DFT results

orthorhombic As3 O1 Zr4 in #65 by SevenNet-l3i5 (machine-learned potential) → energy of formation -1.3 eV/atom
UCo5Si3 in P4/mmm by DFT (PBEsol) → calculated band gap 0.0 eV
C16H10O4S10 in P-1 by rVV10 → lowest optical phonon at the zone centre (negative if imaginary) 29.42 cm⁻¹
HfCu4Zn in F-43m, -0.5% uniaxial strain along [110] by MS-PBEl → density of states within about 0.2 eV of the Fermi level 0.183 states/eV per atom
monoclinic Li1 O8 P3 in #12 by SCAN → calculated smallest direct gap 5.442 eV
tetragonal Ge2 Nb5 Ru1 in #115 by MACE-MPA-0 (machine-learned potential) (remark: without LO-TO splitting) → top optical phonon 244 cm-1
tetragonal In1 Sb1 in #136 by r2SCANh → calculated band gap 0.5 eV; vs observed: In1 Sb1 (cubic, F-43m): band gap 0.18 eV (300 K)
trigonal Ba1 Sn2 Te3 in #164 by DFT (PBEsol) → mean electron mass 0.22 m_e
cubic Rh3 Ru5 in #229 by r2SCAN meta-GGA → density of states within about 0.2 eV of the Fermi level 1.350 states/eV per atom, spin polarisation near the Fermi level -19.88 %, largest spin moment on one atom 1.478 μB
monoclinic Ag1 Au1 Ni2 Sn4 in #10 by WC → density of states within about 0.2 eV of the Fermi level 0.451 states/eV per atom
α-Li₆UO₆ by WC → calculated smallest direct gap 2.225 eV
triclinic C₂₃H₁₂F₃NO₆Se₄ in #2 by rVV10 → volume 12 Å³/atom